Calculated properties

r2SCAN, Reuss's bound at 300 K gives Sc2Fe3Ir (R-3m) a r2SCAN Reuss-averaged bulk modulus at 300 K of 139.1 GPa.
r2SCAN, Reuss's bound at 300 K predicts that tetragonal Ba$_3$In$_2$O$_6$ (I4/mmm, No. 139) has a r2SCAN Reuss-averaged bulk modulus at 300 K of 94.2 GPa.
r2SCAN, Reuss's bound at 300 K predicts that hexagonal AlHf$_3$N$_2$ (P6$_3$/mmc, No. 194) has a r2SCAN Reuss-averaged bulk modulus at 300 K of 185.5 GPa.
r2SCAN, Reuss's bound at 300 K predicts that hexagonal Sc$_5$Ge$_3$ (P6$_3$/mcm, No. 193) has a r2SCAN Reuss-averaged bulk modulus at 300 K of 85.3 GPa.
r2SCAN, Reuss's bound at 300 K gives cubic Y$_3$In$_2$Ga$_3$O$_{12}$ (Ia$\bar{3}$d, No. 230) a r2SCAN Reuss-averaged bulk modulus at 300 K of 155.5 GPa.
r2SCAN, Reuss's bound at 300 K predicts that tetragonal V$_3$B$_2$ (P4/mbm, No. 127) has a r2SCAN Reuss-averaged bulk modulus at 300 K of 260.6 GPa.
r2SCAN+rVV10, Reuss's bound at 300 K predicts that tetragonal CaZrBi (P4/nmm, No. 129) has a r2SCAN Reuss-averaged bulk modulus at 300 K of 57.3 GPa.
r2SCAN+rVV10, Reuss's bound at 300 K gives MgTi4N5 (Immm) a r2SCAN Reuss-averaged bulk modulus at 300 K of 260.2 GPa.
r2SCAN, Reuss's bound at 300 K predicts that orthorhombic V$_4$SiC$_2$ (Cmcm, No. 63) has a r2SCAN Reuss-averaged bulk modulus at 300 K of 231.9 GPa.
r2SCAN, Reuss's bound at 300 K gives tetragonal Sr$_2$ZnGe$_2$O$_7$ (P$\bar{4}$2$_1$m, No. 113) a r2SCAN Reuss-averaged bulk modulus at 300 K of 82.6 GPa.
r2SCAN, Reuss's bound at 300 K predicts that hexagonal Hf$_2$Se (P6$_3$/mmc, No. 194) has a r2SCAN Reuss-averaged bulk modulus at 300 K of 119.2 GPa.
r2SCAN+rVV10, Reuss's bound at 300 K predicts that SbSiTe3 (R-3) has a r2SCAN Reuss-averaged bulk modulus at 300 K of 19.6 GPa.